First-principles data

According to r²SCAN, ZnAuNd2Si2 (No. 187) has a V/N of 22.6 A^3/atom.
According to r²SCAN, CuAu2AsS4 (I-42m) has a V/N of 20.7 A^3/atom.